Simulation summary

crystal, symmetry, case, functional, frontier d-band width W [eV], maximum hopping amplitude t_max of the frontier d bands [eV], spread of the on-site energies of the frontier d orbitals [eV]
I4S8SeV4, P4/nmm, bands: pbesol, DFT-PBEsol, 0.70, 0.114, 0.00